InAl4As4Sb (I-4m2), +2.4% biaxial strain in the (001) plane, other dimensions held; TASK; m_e*: 0.16 m_0
Li₂HgSiS₂Se₂ (Ama2); r²SCAN; m_e*: 0.19 m_0
SnPbCd₂Br₄I₄ (P1̄); rVV10; m_e*: 0.32 m_0
TiSiC₂ (P6₃mc), +0.75% uniaxial strain along [11-20]; r²SCAN; m_e*: 0.69 m_0
Cs₂SrSnGeTe₄ (Cm); mBEEF; m_e*: 0.36 m_0
In₃Ga₅Se₅S₃ (P3m1), at 0.5 GPa; r2SCAN+D3(BJ); m_e*: 0.16 m_0
HfMnO₄ (P2₁/c); r²SCAN (remark: doubtful); m_e*: 0.71 m_0
ZnTe, +3.38% shear strain between [110] and [001]; GLLB-SC; m_e*: 0.09 m_0; vs expt.: unstrained ZnTe (cubic (Td), F-43m): electron mass = 0.12 m_e (single crystal)
MgW₅Se₈ (F4̄3m); r²SCAN (remark: doubtful: the gap is so narrow that the bands may be inverted); m_e*: 0.37 m_0
Pb3WO6 (Fm-3m), at 3 GPa; mBJ; m_e*: 0.49 m_0
Li₂Ti₇Nb₆O₃₀ (P3), -4.5% uniaxial strain along [1-100]; SCAN+rVV10; m_e*: 3.12 m_0
SeS (P1), +3% biaxial strain in the (001) plane; HSE06+D3; m_e*: 0.82 m_0